KTlSe$_{3}$ (space group Cmc2$_{1}$); PBEsol (remark: doubtful: the gap is so narrow that the bands may be inverted); average electron effective mass 0.19 m_e
Al$_{6}$AsSb$_{5}$ (space group C2); mBEEF (remark: doubtful); average electron effective mass 0.27 m_e
MgPb$_{2}$HgSe$_{4}$ (space group I$\bar{4}$2m); LDA; average electron effective mass 0.32 m_e
Be2GeSiP4 (space group I-4); PBEsol; average electron effective mass 0.32 m_e
Li$_{2}$CdSiS$_{4}$ (space group I$\bar{4}$); LDA; average electron effective mass 0.35 m_e
GaAl$_{4}$P$_{4}$As (space group Cm); WC (remark: doubtful); average electron effective mass 0.32 m_e
AgCd2TlS4 (space group I-42m); HSE06; average electron effective mass 0.14 m_e
CsBiSTe (space group R3m); r2SCAN; average electron effective mass 0.19 m_e